First-principles data

1. ordered Sr2TiTa0.5Nb0.5O6 (I4/mmm): PBE (remark: doubtful: it includes the strain energy of another functional's geometry) enthalpy of mixing ΔH_mix from the P4/mmm end members Sr2TiNbO6 and Sr2TiTaO6 -1.133 meV/atom